Task: estimate the SevenNet-0 (machine-learned potential) result for Co3Rh3TiW (space group P-4m2).
Answer: bulk modulus 208 GPa

Q: What does MACE-MPA-0+D3(BJ) (machine-learned potential) give for ordered Mg0.5Zn0.5O (space group R-3m)?
A: The bulk modulus is 170 GPa.

Q: What does MACE-MPA-0 (machine-learned potential) give for Al3GaIn2P6 (space group Cm)?
A: The bulk modulus is 85 GPa.

Q: What does PBEsol give for wurtzite Si0.5Ge0.5?
A: The bulk modulus is 82 GPa.

Q: What does PBEsol give for GaH12Sc3 (space group R-3m)?
A: The bulk modulus is 25 GPa.

Q: What does PET-OMat-S (machine-learned potential) give for Zr10Ge7 (space group P-31m)?
A: The bulk modulus is 115 GPa.

Q: What does GFN1-xTB (tight binding) give for In3Al5P8 (space group Cm)?
A: The bulk modulus is 69 GPa.

Task: estimate the rigid-ion Morse (force field) result for BaO6SnSrTi (space group Pmmm).
Answer: bulk modulus 160 GPa